First-principles data

* tetragonal AgAlTe2 (I-42d), carriers: electrons: HSE06 with spin-orbit coupling where it matters, over all directions mean electron effective mass 0.15 m_e
* orthorhombic ordered In2Se0.5S2.5 (Pmmn): r2SCAN+rVV10, without spin-orbit coupling, over all directions mean electron effective mass 0.15 m_e
* breyite (CaSiO3) (P-1): r2SCAN+rVV10 mean electron effective mass 0.51 m_e
* Mg2Sn2As3P (C2): r2SCAN+rVV10, without spin-orbit coupling, over all directions mean electron effective mass 0.12 m_e
* Bi2Mg4O9 (P-3c1): r2SCAN, without spin-orbit coupling, over all directions mean electron effective mass 0.35 m_e
* ilmenite-type CuVO3 (R-3): r2SCAN, without spin-orbit coupling, over all directions mean electron effective mass 2.55 m_e
* rhombohedral NdCoH6 (R-3m): r2SCAN+rVV10, without spin-orbit coupling, over all directions mean electron effective mass 0.66 m_e
* tetragonal Cu4CdZnSi2S8 (P-42m): r2SCAN, without spin-orbit coupling, over all directions mean electron effective mass 0.25 m_e
* orthorhombic SnWO4 (Pnna): r2SCAN+rVV10, without spin-orbit coupling, over all directions mean electron effective mass 1.87 m_e
* tetragonal Ag2MgGeO4 (I-4): HSE06 with spin-orbit coupling where it matters, over all directions mean electron effective mass 0.34 m_e
* gittinsite (CaZrSi2O7): r2SCAN+rVV10 mean electron effective mass 3.21 m_e
* chalcopyrite CuAlS2 (I-42d): r2SCAN, without spin-orbit coupling, over all directions mean electron effective mass 0.40 m_e; vs experiment: electron mass = 0.12 m_e (single crystal, exciton reflectivity analysis)